{"formula": "α-cristobalite SiO2(101) with 4.9 single silanols per nm²", "case": "surface O atom (bonded to Si, and to Hf of the adsorbate; 0.3 Å below the adsorbate-free surface's top heavy atom) beside the adsorbed product of the step O-HfI3* + H2O → O-HfI2(OH)* + HI (earlier: HfI4 binds at O-H and loses I as HI), coverage 0.61 per nm²", "xc": "PBEsol ΔSCF on r2SCAN+rVV10 geometries", "remark": "its lab check passed, but had no case like this; the product may have lower forms", "O 1s BE (vs. E_vac of the adsorbate-free surface, one-point calibration to experiment) [eV]": 537.25, "oxygen 1s core-electron binding energy shift (ΔCEBE) from the same level in the substrate [eV]": -0.69}
{"formula": "CH2CHOH adsorbed on the Ru(0001) surface", "xc": "rev-vdW-DF2", "minimum adsorbate–surface C–Ru distance [angstrom]": 2.12, "minimum adsorbate–surface H–Ru distance [angstrom]": 2.00, "minimum adsorbate–surface O–Ru distance [angstrom]": 2.29, "d_max(C-H) within the adsorbate [angstrom]": 1.15, "length of the C–C bond in the adsorbed state [angstrom]": 1.45, "C–O bond length in the adsorbate [angstrom]": 1.44}